Calculated properties

DFT-r2SCAN gives the $\mathrm{Cd_{Mg}}$ defect (site 2 of 2) in trigonal Mg$_3$O$_2$Sc$_9$ in P-3m1 (on 1 of 6 sublattice sites) a density of electronic states g(E) within roughly 0.4 eV on either side of the Fermi level of 0.863 states/eV per atom. r²SCAN+D3(BJ) predicts that triclinic AuO$_6$Sc$_3$ in P-1 has a reciprocal of the direction-averaged inverse hole effective mass of 1.737 m₀. DFT-r2SCAN predicts that tetragonal CoGaPtTi(100) surface in I-4m2 (thickness t = 7.7 Å) has a mean distance to the closest neighbouring atom of 2.498 angstrom, a separation of the film's two opposite outermost atomic planes of 6.378 angstrom and a minimum interatomic distance of 2.443 angstrom. DFT-PBEsol predicts that a neutral Zr-on-Nb antisite in Zr2Ti2NbN5 in R3m (40-atom cell) (remark: doubtful: the cells may differ in a second way, such as a distortion that only some of them made, so their differences needn't come from the stated change) has a density of electronic states g(E) within roughly 0.4 eV on either side of the Fermi level of 0.369 states/eV per atom. MS0 predicts that BaCaCdPAs in Cmc21 has an average volume per atom of 27.9 Å³/atom. DFT-HSE06 gives the $\mathrm{Hf_{Ta}}$ defect in 1:2 ordered perovskite Ba$_3$MgO$_9$Ta$_2$ (on 1 of 6 sublattice sites) a calculated widest gap in the density of states around E$_F$ of 4.494 eV, a calculated energy gap between occupied and unoccupied states of 0.281 eV, a net spin magnetization integrated over the cell of 1 μ_B and a maximum local spin moment of 0.221 μ_B. HSE03 predicts that Rh4Ni2In2BC in I4/mmm has a transverse elastic wave velocity in the polycrystal of 2.455 km/s and a Debye temperature from elastic constants of 351.3 K. r²SCAN+SOC gives orthorhombic NZnZr$_2$(001) surface in Cmcm (thickness t = 6.6 Å) a density of electronic states g(E) within roughly 0.2 eV on either side of the Fermi level of 0.582 states/eV per atom. DFT-HSE06 gives monoclinic LaMoO$_4$ in C2/c (remark: doubtful) a calculated band-gap energy of 1.03 eV. DFT-PBEsol gives the (100) surface of PuPt2Si2 in P4/nmm (4.2 Å film) (remark: not the ground state) a density of electronic states g(E) within roughly 0.2 eV on either side of the Fermi level of 2.410 states/eV per atom and a degree of spin polarisation around E$_F$ of 70.19 %. r²SCAN+rVV10 gives monoclinic O$_4$TiW in P2$_1$ an enthalpy of formation of -2.63 eV/atom. MS-PBEl gives the neutral $\mathrm{S_{i}}$ defect in trigonal InS$_6$Ti$_3$ in P-3m1 (simulation box of 30 atoms) (remark: doubtful: the cells may differ in a second way, such as a distortion that only some of them made, so their differences needn't come from the stated change) a density of electronic states g(E) within roughly 0.4 eV on either side of the Fermi level of 0.332 states/eV per atom. DFT-PBEsol predicts that tetragonal Al$_6$PtSr in P4/mmm (remark: doubtful) has a density of electronic states g(E) within roughly 0.4 eV on either side of the Fermi level of 0.278 states/eV per atom. DD-r²SCANH predicts that rhombohedral BrHN$_2$Sr$_4$ in R-3m has a calculated widest gap in the density of states around E$_F$ of 3.548 eV and a calculated energy gap between occupied and unoccupied states of 3.548 eV. DFT-r2SCAN gives the $\mathrm{In_{Ge}}$ defect in monoclinic Ba$_2$GeP$_2$ in P2$_1$/c (on 1 of 8 sublattice sites) a net spin magnetization integrated over the cell of 1 μ_B and a maximum local spin moment of 0.081 μ_B. DFT-PBEsol gives the neutral $\mathrm{Cu_{i}}$ defect in rhombohedral In$_2$MnO$_6$Sn in R-3 (pure-element reservoirs, 30-atom supercell) (remark: not the ground state) a formation energy of 2.23 eV. DFT-r2SCAN gives monoclinic Al$_2$Ca$_3$Ge$_4$ in C2/m an average volume per atom of 22.2 Å³/atom. DFT-PBEsol gives the $\mathrm{P_{Bi}}$ defect in rhombohedral Bi$_2$LaY in R-3m (on 1 of 14 sublattice sites) a density of electronic states g(E) within roughly 0.4 eV on either side of the Fermi level of 0.209 states/eV per atom. r²SCAN+D4 gives Si substituting for Ga in GaAl2C in P63/mmc (25% Si) a density of electronic states g(E) within roughly 0.4 eV on either side of the Fermi level of 0.196 states/eV per atom. DFT-PBEsol gives the (110) surface of DyAu2In in Fm-3m (9.8 Å film) a density of electronic states g(E) within roughly 0.2 eV on either side of the Fermi level of 2.162 states/eV per atom, a degree of spin polarisation around E$_F$ of -75.44 % and a maximum local spin moment of 4.664 μ_B. DFT-HSE06 predicts that NiSbO2 in C2221 has a calculated band-gap energy of 0.00 eV. PET-MAD-S 1.6 (machine-learned potential) gives a neutral Al vacancy in GaAlNAs in P2221 (32-atom cell, from the pure elements) a formation energy of 2.39 eV. DFT-r2SCAN gives the neutral $\mathrm{Zn_{Mg}}$ defect in orthorhombic ordered Mg$_{0.25}$Zn$_{0.75}$O in Cmmm (pure-element reservoirs, 32-atom supercell) a formation energy of 2.97 eV. GAM gives tetragonal Al$_5$Ni$_4$Ru(110) surface in P4/mmm (thickness t = 4.1 Å) a vacuum work function of 4.63 eV. OFR2 gives monoclinic HgC$_4$N$_2$H$_4$Br$_2$ in C2/m a calculated band-gap energy of 2.30 eV. DFT-r2SCAN predicts that orthorhombic Ir$_2$RhW in Amm2 has a density of electronic states g(E) within roughly 0.4 eV on either side of the Fermi level of 0.596 states/eV per atom. DFT-PBEsol gives Al substituting for Si in SnSiO4 in Cmmm (1 in 4) a calculated widest gap in the density of states around E$_F$ of 2.272 eV and a calculated energy gap between occupied and unoccupied states of 0.000 eV. MS-PBEl predicts that the $\mathrm{Bi_{Sn}}$ defect in cubic AuSnZr$_6$ in Pm-3 (on 1 of 4 sublattice sites) has a density of electronic states g(E) within roughly 0.4 eV on either side of the Fermi level of 0.839 states/eV per atom. sX-LDA gives monoclinic HKSn(010) surface in P2$_1$/m (thickness t = 11.4 Å) an ionisation energy of 3.18 eV. DFT-PBEsol predicts that the (110) surface of FeZn2 in I4/mmm (3.6 Å film) has a vacuum work function of 4.22 eV. DFT-r2SCAN predicts that Sn substituting for As in In5N2PAs2 in Cm (1 in 6) has an energy of substitution of 1.73 eV. DFT-HSE06 predicts that the neutral $\mathrm{S_{Te}}$ defect in trigonal MgS$_5$TeZn$_5$ in P3m1 (pure-element reservoirs, 48-atom supercell) has a formation energy of -1.19 eV.